Computed values

Task: estimate the PBE0-D3(BJ) result for the gas-phase reaction SiCl3(NEtMe) → SiCl3 + NEtMe (remark: not checked against measurements).
Answer: bond-breaking enthalpy at 298 K 383.2 kJ/mol and ΔS_rxn at 298 K and 1 bar 190 J/(mol K)

Q: What does HSE06 on r2SCAN geometries give for an O atom (bonded to 2 In and 1 Ga; 3.26 Å from the defect) at interstitial H (charge -1; as a hydroxyl; nearest metals In at 2.6 Å, In at 2.7 Å, In at 2.9 Å, Ga at 3.1 Å and In at 3.3 Å) in amorphous InGaZnO4 of low density (5.53 g/cm³) (remark: such values missed their lab check; a learned potential made the glass; metals trap two of the electrons, and in HSE06 such forms are almost never as stable as charge +1; the sign means little, as η is near 1)?
A: The ¹⁷O NMR quadrupolar coupling parameter C_Q is 4.46 MHz.

Task: estimate the r2SCAN + SOC result for Re2N (P63/mmc) (r2SCAN-optimized geometry).
Answer: average Fermi velocity 6.18 ×10⁵ m/s

Q: What does r2SCAN+rVV10 give for Ta(NMe2)5 adsorbed on bare InP(110) (not dissociated, surface concentration 0.68E14 cm-2)?
A: The q_ads (Bader, net) is 0.01 e and the VL shift upon adsorption is -0.95 eV.

Q: What does PBEsol on rescaled r2SCAN geometries give for a free-standing 0.8 nm diameter [100] nanowire of WSi2 (I4/mmm) (W4Si8 per period, 12 atoms in total) (remark: not checked against measurements)?
A: The per-atom excess energy E_exc vs. bulk (0 K) is 1.225 eV atom⁻¹ and the excess energy per unit nominal surface area at 0 K is 2.93 J m-2.

Task: estimate the rev-vdW-DF2 on r2SCAN+rVV10 geometries result for the reaction Na-O + H2O → Na-OH + H-O of one molecule with one Na-O bond in amorphous Na2Si2O5 (at one 2.48 Å bond picked for a low transition state, with the attacked Na bonded to 4 O, and the leaving O to 1 Si and 3 Na at angles of 96°, 120° and 121° to the bond) (remark: the same calculation in r2SCAN+rVV10 missed its lab check on reaction energies; a learned potential made the glass; other bonds change too; the search is unsure in glasses with a metal; includes a lasting rearrangement of the glass).
Answer: reaction energy relative to the gas-phase molecule and the pristine glass (negative = exothermic) -0.58 eV

Task: estimate the r2SCAN-D4//ωB97X-D3(BJ) result for the gas-phase ion-pair dissociation e⁻ + IrO2Br → IrO2⁺ + Br⁻ + e⁻ (remark: not checked against measurements).
Answer: 0 K thermochemical limit for the reaction 10.40 eV

Task: estimate the RPBE + dilute-defect thermodynamics result for a V_Au center in AuAl2 (Fm-3m) (remark: the same calculation in r2SCAN missed its lab check on diffusion in compounds).
Answer: Arrhenius formation energy at 300 °C at exact stoichiometry 1.83 eV, apparent defect formation energy at 300 °C, 0.2 at.% excess Al 1.05 eV and apparent defect formation energy at 300 °C, 0.2 at.% excess Au 2.61 eV

Task: estimate the r2SCAN on HSE06 geometries result for Pt on Ga's site in wurtzite GaN (P63mc) (charge 0, spin 3/2, about C3v symmetry, nucleus: Ga with 4 N at 1.94 to 1.96 Å, 5.21 Å from the atom with the most spin) (remark: the isotropic part lacks core polarization; in a test radical the isotropic part was over 25% off the all-electron value).
Answer: ⁶⁹Ga isotropic hyperfine coupling 3.52 MHz and axial hyperfine coupling constant b of ⁶⁹Ga (with A∥ = a + 2b) 0.34 MHz

Q: What does rev-vdW-DF2 give for an adlayer of atomic H on Al/Ru-terminated RuAl(110) (1.01 nm² cell) (remark: not checked against measurements)?
A: The mean energy of formation per adsorbate from H2(g) at 1.0 per nm² is -0.65 eV, the mean energy of formation per adsorbate from H2(g) at 3.9 per nm² is -0.69 eV, the mean energy of formation per adsorbate from H2(g) at 7.9 per nm² is -0.71 eV, the mean energy of formation per adsorbate from H2(g) at 9.9 per nm² is -0.64 eV, the mean energy of formation per adsorbate from H2(g) at 11.8 per nm² is -0.59 eV and the mean energy of formation per adsorbate from H2(g) at 13.8 per nm² is -0.56 eV.

Task: estimate the HSE06 (partly with r2SCAN force constants) + T-matrix result for an As_C center in zincblende SiC (q = +1) (remark: not checked against measurements; the defect's scattering is probably a little low; a weak resonance can come from the cell's size).
Answer: phonon frequency at the scattering resonance 5.4 THz

Q: What does rev-vdW-DF2 give for an ordered monolayer of the phosphonic acid C8H19O3P (R-PO(OH)2 → RPO3* + H2, R = octyl) on Cu(111) (clean surface) (coverage 4.55 molecules nm⁻², 1 per surface cell) (remark: this kind of calculation missed its lab check; such tilts were far too large)?
A: The angle between the chain axis and the surface normal is 38 °.